{"formula": "Ta2WMo2", "sg": "Fmmm", "case": "(001) biaxial strain, ε = -1.5%", "xc": "PET-OMat-S (machine-learned potential)", "elastic strain energy [meV atom⁻¹]": 8.081, "mean biaxial stress (tension positive) [GPa]": -5.300}
{"formula": "YScAlN3", "sg": "P3m1", "case": "+1.6% uniaxial strain along [1-100]", "xc": "r²SCANh", "computed minimum direct band gap [eV]": 2.623}
{"formula": "ordered InTe0.5Se0.5", "case": "sheet, under an in-plane biaxial strain of -3%", "xc": "PBEsol", "elastic strain energy [meV atom⁻¹]": 14.30, "average in-plane stress (tensile positive) [N/m]": -2.153}
{"formula": "AlB2N3", "sg": "P3m1", "xc": "PBE", "remark": "doubtful", "N(E) within ~0.4 eV of EF [states/eV per atom]": 0.178}
{"formula": "BaBPF10", "sg": "P-62m", "case": "(0001) biaxial strain, ε = +0.5%", "xc": "PBE", "V/N [Å³ per atom]": 16}
{"formula": "beta-Y2Si2O7", "sg": "C2/m", "case": "+1.12% shear strain between [010] and [100]", "xc": "PBEsol", "remark": "doubtful", "orientationally averaged effective hole mass (harmonic average) [m_e]": 2.621}
{"formula": "AlB5P6", "sg": "P-6m2", "xc": "PBE+D3(BJ)", "ρ_calc [g/cm3]": 2.188, "mean nearest-neighbour distance [Å]": 1.938, "cell length a [Å]": 3.357, "cell parameter along the c axis [Å]": 20.75, "⟨dNN⟩ (P site, 3-fold coordination) [Å]": 1.938}
{"formula": "Mg2GeZnO4", "sg": "P4mm", "xc": "MACE-MPA-0 (machine-learned potential)", "formation enthalpy [eV/atom]": -2.0}